Calculated properties

According to transition-state theory on optB88-vdW//r²SCAN+rVV10, tetrakis(dimethylamido)zirconium adsorbed on a full inhibitor layer of (dimethylamino)trimethylsilane (bound by SiMe3(NMe2) + H* → SiC3H9* + C2H7N; 2.8 per nm²), less one molecule per cell, on amorphous SiO$_{2}$ surface with an OH density of 4.1 nm⁻² (1.45 nm² cell, gas at 10 Pa) (remark: not checked against measurements; one patch of a glass that a learned potential made; the slab has a lower form; with estimated vibrations) has a log10 of the equilibrium fractional coverage by the intact molecule, ignoring reactions (250 °C) of -5.9.